DFT results

r2SCAN+rVV10 gives the reaction O-H* + TiCl4 → O-TiCl3* + HCl (first ligand exchange) on 4H-SiC(0001), with one OH on each top Si atom (lateral cell size 0.98 nm²) (remark: on the hexagonally stacked one of this polytype's two terraces) a vibrational zero-point contribution to the energy barrier from the adsorbed state of -0.09 eV, a change in zero-point energy from the separated reactants to the transition state of -0.07 eV, a ΔE_ZPE for reactant adsorption before reaction of 0.01 eV and a ZPE correction to the reaction energy from separated reactants to separated products of -0.11 eV. r2SCAN+rVV10 predicts that S-covered CoSi₂(111), Si-Co-Si trilayer terminated (0.9 S per nm², starting from the bare surface) (A = 1.10 nm² per surface cell) has a work function Φ of 5.41 eV and a Δφ vs. the unmodified surface of 0.08 eV.